GeSiS2Se2 (C2, monoclinic), +1% strain along [001], no Poisson relaxation / DFT (PBEsol) / harmonic average of the effective mass of holes over crystal directions 1.052 m_e / energy relative to the unstrained structure 0.375 meV per atom / uniaxial stress (+ tensile, − compressive) 0.473 GPa
PbZnSSe (Pmm2) / DFT (PBE) / harmonic average of the effective mass of holes over crystal directions 0.565 m_e
TaSb2VO10 (Amm2), +2.25% biaxial strain in the (010) plane, other dimensions held / DFT (PBEsol) (remark: doubtful) / harmonic average of the effective mass of holes over crystal directions 5.804 m_e / energy relative to the unstrained structure 10.33 meV per atom
Pb4S2SeTe (Pm, monoclinic), biaxial ε∥ = +0.75%, (100) plane / rev-vdW-DF2 / harmonic average of the effective mass of holes over crystal directions 0.226 m_e / energy relative to the unstrained structure 0.593 meV per atom / mean in-plane normal stress in the tension-positive convention 0.413 GPa
alpha-LiAlO2 (R-3m), at 12 GPa / r2SCAN+D3(BJ) / harmonic average of the effective mass of holes over crystal directions 1.627 m_e
ZnPbS2 (P3m1, trigonal) / DFT (PBE) / harmonic average of the effective mass of holes over crystal directions 0.620 m_e
InGa2N3 (P3m1) / DFT (PBEsol) / harmonic average of the effective mass of holes over crystal directions 0.287 m_e
Mn2P2S3Se3 (Cm, monoclinic) / DFT-LDA (remark: doubtful) / harmonic average of the effective mass of holes over crystal directions 0.849 m_e
PbSb2O6 (R-3m), at 4.5 GPa / DFT (PBE) (remark: doubtful) / harmonic average of the effective mass of holes over crystal directions 5.465 m_e
InScSiGeO7 (P1, triclinic) / DFT (PBEsol) / harmonic average of the effective mass of holes over crystal directions 2.197 m_e
Zr3HfO8 (P-4m2, tetragonal), biaxial ε∥ = +1.5%, (001) plane / DFT (PBE) (remark: doubtful) / harmonic average of the effective mass of holes over crystal directions 1.440 m_e
cubic perovskite barium metatitanate / vdW-DF-cx / harmonic average of the effective mass of holes over crystal directions 1.103 m_e